Q: What does mBEEF give for Ta substituting for V in Nb6VPd (I4/mmm) (1 in 4)?
A: The mean density of states in a window of roughly ±0.4 eV centred on E_F is 0.990 states/eV per atom.